Formula, Space group, Case, Functional, Remark, Result
Bi₃La₅I, P6₃/mcm, -, DFT (PBE), -, net moment 0.0 μB/atom
Hf2Nb2O9, R-3m, -, DFT (PBE), -, net moment 0.0 μB/atom
GaMn₃H, P4mm, -, DFT (PBE), -, volume 11 Å³/atom
Rb₃Sb₇, P6₃mc, -, r2SCAN meta-GGA, -, volume 60 Å³/atom
Ta₂LaLiO₇, I4̄m2, -, r2SCAN meta-GGA, -, volume 14 Å³/atom
InLaBa₂Se₅, Cmc2₁, -, r2SCAN+rVV10, the crystal is unstable, energy to give off solid Se 1.28 eV per Se atom
RhO(OH), Fdd2, -, r2SCAN+D4, -, net moment 0.0 μB/atom
Mo₂TlF₇, Fm3̄m, -, r2SCAN+U, -, volume 14 Å³/atom
CuLiGe, Cmcm, -, DFT (PBEsol), -, calculated band gap 0.0 eV
BeRu, Pm3̄m, -, r2SCAN meta-GGA, -, shear modulus 110 GPa; Young's modulus 286 GPa
MnMg₂H₇, Cmcm, -, HSE06 hybrid DFT, -, calculated band gap 3.8 eV
chromium oxybromide, Pmmn, transition: Curie, r2SCAN+rVV10 fit to orders, -, Curie-Weiss temperature by the fit to orders 97 K